First-principles data

Compound	System	Functional	Remark	eQV_zz/h at the ⁷⁵As nucleus [MHz]	net unpaired spin inside the atomic Voronoi polyhedron [electrons]
zincblende GaAs	vacancy-Se pair (V_Ga–Se_As), charge -1, spin 1/2, about Cs symmetry, nucleus: As with 3 Ga at 2.43 to 2.47 Å, with the most spin, mean of 2 alike	PBEsol on HSE06 geometries	probably depends on the cell's size	31.6	0.186
ZB InP	As atom occupying an In lattice site (As_In), charge +1, spin 1/2, about Td symmetry, nucleus: As with 4 P at 2.45 to 2.47 Å, part of the defect, 2.45 Å from the atom with the most spin	r2SCAN on HSE06 geometries	-	0.00	0.057